| Crystal | Space group | Case | Theory | Density of states within about 0.2 eV of the Fermi level [states/eV per atom] |
|---|---|---|---|---|
| TiTaAl2(110) surface | Pmmm | 4.6 Å film | PBE | 1.244 |